DFT results

| Formula | Space group | System | Functional | Calculated direct gap E_g,dir [eV] |
|---|---|---|---|---|
| K3NbSe2Te2 | Fmm2 | (110) surface, 12.1 Å film | optPBE-vdW | 1.442 |